Computed values

When the fcc Ir(111) / one sheet of 2H-TaS2 / fcc Ir(111) junction (listed from the bottom up, matched at 13:9:13 surface cells, strained by up to 1%, each crystal's close-packed rows turned from the last one's by 14° then 14°, the two leads twinned, taking the sheet's zigzag rows) is calculated with PBEsol + Landauer transport (remark: the same calculation in r2SCAN missed its lab check on sharp joins of pure metals; an idealized interface), the areal resistance is 2.76 fΩ m², the average electron reflection coefficient is 83.9 % and the areal Landauer conductance is 0.3043 ×10¹⁵ S/m². When the asymmetrical 19° grain boundary (5 2 -7 -16)/(1 5 -6 -17) of hcp Ru is calculated with PBEsol + Landauer transport (remark: the same calculation in r2SCAN missed its lab check; may not be converged), the areal resistance is 0.517 fΩ m², the mean electron reflectivity seen from the (5 2 -7 -16) grain is 47.4 %, the mean electron reflectivity seen from the (1 5 -6 -17) grain is 47.7 % and the areal Landauer conductance is 0.9191 ×10¹⁵ S/m².